{"formula": "PtTa", "sg": "Pmma, No. 51", "case": "(001) face, 14.9 Å film", "xc": "HSE06", "electron work function [eV]": 3.82}
{"formula": "famatinite (Cu3SbS4)", "case": "Hg-for-Cu substitution (site 1 of 2), 1 in 12", "xc": "r2SCAN", "unit cell dimension a [Å]": 5.442, "lattice constant c [Å]": 10.79, "⟨d⟩ from the doped site to its 4 NNs [Å]": 2.557, "relative change in volume per atom [%]": 3.167}
{"formula": "SrBaSe2O6", "sg": "R-3, No. 148", "case": "neutral H interstitial, 30-atom cell", "xc": "DSH", "remark": "doubtful: differences from other cells or methods may come from unequal k-meshes, smearings or other settings", "max. atomic spin moment ms [Bohr magnetons]": 0.182}
{"formula": "MgTiAu4", "sg": "P4/mmm", "case": "(101) surface, 12.7 Å film", "xc": "r²SCAN+SOC", "remark": "doubtful: it includes the strain energy of another functional's geometry", "specific surface energy [J m-2]": 1.58}
{"formula": "InNi2PdSb", "sg": "P3m1, No. 156", "case": "(11-20) face, 4.2 Å film", "xc": "r²SCAN+rVV10", "specific surface energy [J m-2]": 1.33}
{"formula": "Pt3Ag2", "sg": "P1", "case": "neutral Pt vacancy (site 2 of 6), 30-atom cell", "xc": "HSE06", "density of states within about 0.4 eV of the Fermi energy [states/eV per atom]": 0.547}
{"formula": "PtRuO4", "sg": "P21/c, No. 14", "case": "(010) face, 9.0 Å film", "xc": "LDA", "density of states within about 0.2 eV of the Fermi energy [states/eV per atom]": 0.700}
{"formula": "ScZr3Mg3", "sg": "Cmcm, No. 63", "xc": "r2SCAN", "calculated electronic band gap [eV]": 0.00}
{"formula": "La3BiO3", "sg": "C2/m", "case": "S substituting for O (site 3 of 3), 8.33% S", "xc": "r2SCAN", "calculated largest spacing between adjacent energy levels near the Fermi level [eV]": 0.761, "calculated energy gap between occupied and unoccupied states [eV]": 0.761}
{"formula": "Sn4Zr5", "sg": "P63/mcm, No. 193", "case": "Pb-for-Sn substitution (8-fold site), 6.25% Pb", "xc": "r2SCAN", "density of states within about 0.4 eV of the Fermi energy [states/eV per atom]": 0.550}
{"formula": "Al3Ga2O8", "sg": "C2/m, No. 12", "case": "(110) face, 14.5 Å film", "xc": "r2SCAN", "electron work function [eV]": 6.92}
{"formula": "Al5Ag4", "sg": "P-1, No. 2", "xc": "EAM (force field)", "polycrystalline shear modulus in the Voigt-Reuss-Hill approximation [GPa]": 29.37, "VRH Young's modulus [GPa]": 80.61, "Poisson's ratio (Hill)": 0.372, "longitudinal wave velocity of the polycrystalline aggregate [km s⁻¹]": 4.801, "transverse wave speed cT in a polycrystalline solid [km s⁻¹]": 2.166, "Debye characteristic temperature from elastic data [K]": 284.6}
{"formula": "CsYMnBr6", "sg": "P312", "case": "(11-20) surface, 7.0 Å film", "xc": "LDA", "magnetization M [μB/atom]": 0.56}
{"formula": "Ag4Rb2S3", "sg": "C2/m, No. 12", "case": "Pb-for-Ag substitution (8-fold site), 12.5% Pb", "xc": "HSE06", "remark": "doubtful", "total spin moment ms of the cell [Bohr magnetons]": 0.333, "max. atomic spin moment ms [Bohr magnetons]": 0.042}
{"formula": "VTiSc2O6", "sg": "R3, No. 146", "case": "neutral vacant Sc site (site 2 of 2), 40-atom cell, from the pure elements", "xc": "HSE06", "remark": "not the ground state; doubtful: it includes the strain energy of another functional's geometry", "ΔEf [eV]": 5.56}
{"formula": "Mo7Ti", "sg": "P4/mmm, No. 123", "case": "neutral Ti on the Mo site (site 4 of 4), 32-atom cell, Mo-rich", "xc": "SevenNet-l3i5 (machine-learned potential)", "ΔEf [eV]": 0.16}